First-principles data

- TaNi9Sb2 (P4/mmm): DFT-r2SCAN magnitude of e²qQ/h at the Sb site 34.9 MHz, highest pure quadrupole resonance frequency of antimony 10.5 MHz